Compound  Symmetry  System  Method  Remark  Result
ZnPtTaLi  F-43m  -  PET-OMat-S (machine-learned potential)  -  mean atomic volume 14.7 Å³/atom
ZnBaO2  Cmcm  +3% biaxial strain in the (010) plane  N12-SX  -  calculated minimum direct energy gap 3.782 eV
ordered Ge0.5Si0.5TiSb  P-4m2  -  DFT (PBEsol)  -  lowest zone-centre optic mode frequency (negative when imaginary) 117.6 cm-1; phonon-induced electrical resistivity parallel to the basal plane at 300 K 15.98 μΩ-cm; c-axis electron-phonon resistivity at 300 K 53.73 μΩ-cm; electron-phonon coupling constant λ 0.278; average distance an electron travels between collisions at 300 K 8.563 nm
InAuAg3La  R3m  -  DFT (PBEsol)  -  Debye temperature ΘD from the average sound velocity 230.1 K
Cd4Mg2S3Se3  Cm  -  HSE06 hybrid DFT  -  calculated minimum direct energy gap 1.474 eV
BaSrBi2O2S3  Cm  -  r2SCAN meta-GGA  without LO-TO splitting  highest Γ-point phonon frequency 572 cm-1
chalcopyrite SnMgP2  -  -  r2SCAN+D3(BJ)-ATM  without LO-TO splitting  highest Γ-point phonon frequency 371 cm-1
Ga2Au2LaSr  P-3m1  -  HSE06 hybrid DFT  -  calculated band gap Eg 0.00 eV
Pb2SnSTe2  P3m1  at 6 GPa  r2SCAN meta-GGA  -  lowest zone-centre optic mode frequency (negative when imaginary) 57.07 cm-1
K2TeO4  I-42m  -  r2SCAN meta-GGA  without LO-TO splitting  highest Γ-point phonon frequency 796 cm-1
ordered Sn0.1Si0.3Ge0.6  Cm  at 4 GPa  r2SCAN meta-GGA  -  lowest zone-centre optic mode frequency (negative when imaginary) 67.08 cm-1
Zn3Cd2MgSe6  Pmm2  -  HSE06 hybrid DFT  -  calculated band gap Eg 2.10 eV
In2Cu2Co  P3m1  -  DFT (PBEsol)  -  density of states within about 0.2 eV of the Fermi energy 0.733 states/eV per atom; spin polarization near EF -32.48 %; largest local magnetic moment (spin contribution) 0.656 Bohr magnetons
Ga4NPAs2  Amm2  -  GFN1-xTB (tight binding)  -  mean atomic volume 20.7 Å³/atom
Ba2BN2I  R-3m  -  DFT-LDA  -  mean atomic volume 25.5 Å³/atom
TiCo2ZnGe2  P-3m1  -  DFT (PBEsol)  -  formation energy from the elements -0.34 eV atom⁻¹
In3CuP2S2  P-4m2  -  DFT (PBEsol)  -  mean atomic volume 23.0 Å³/atom
ZnSiSe3  R-3  -  HSE06+D3(BJ)  -  formation energy from the elements -0.48 eV atom⁻¹
AlZrHf2  P4/mmm  -  rev-vdW-DF2  -  lowest zone-centre optic mode frequency (negative when imaginary) 123.0 cm-1
CrZnO3  R-3  -  r2SCAN+rVV10  -  mean atomic volume 9.7 Å³/atom
stannite SnZnAg2S4  -  -0.5% biaxial strain in the (110) plane  PET-OMAD-S (machine-learned potential)  -  strain-induced change in total energy 0.327 meV/atom; mean in-plane stress σ∥ (positive = tensile) -0.492 GPa
InYSe2S  Cc  -  DFT (PBEsol)  -  electron effective mass m* 0.29 m0
Ta2ScLaO8  C2  -  DFT-LDA  -  calculated minimum direct energy gap 3.681 eV
Nb2HfS6  P-31m  -  DFT-LDA  -  mean atomic volume 18.3 Å³/atom